First-principles data

Calculations on LaRhSn5 in P4/mmm with r²SCAN yield a shear modulus G of 22.9 GPa, a Young modulus of 62.1 GPa and a Ranganathan–Ostoja-Starzewski anisotropy index of 1.4.
Calculations on a native potassium interstitial in K3N11P6 in P4132, #213 with r²SCAN with HSE06 band edges yield a donor level (+/0) below E_c of 0.30 eV.
With HSE06 with spin–orbit coupling, we obtain for electrons in sulvanite Cu3VS4 in P-43m an absolute Seebeck coefficient S(T = 900 K) at doping level N = 1e+18 cm⁻³ of -821 uV/K, an absolute Seebeck coefficient S(T = 900 K) at doping level N = 1e+19 cm⁻³ of -622 uV/K, an absolute Seebeck coefficient S(T = 900 K) at doping level N = 1e+20 cm⁻³ of -425 uV/K and an absolute Seebeck coefficient S(T = 900 K) at doping level N = 1e+21 cm⁻³ of -232 uV/K.
Calculations on Ba8Pt3Rh in R-3m, #166 with r²SCAN+rVV10 yield an EFG V_zz (Pt) of -4.91 ×10²¹ V/m² and an EFG asymmetry parameter η at the Pt site of 0.09.